DFT results

FeMgF6 in No. 102 | r²SCAN | net magnetization 0.00 μ_B/atom
CeTcSi2 in P21/m | PBE | net magnetization 0.12 μ_B/atom
BiPdLa in No. 186 | r²SCAN+rVV10 | B0 79 GPa
monoclinic FeLiBO3 in No. 15 | r²SCAN+U | ΔHf -2.24 eV per atom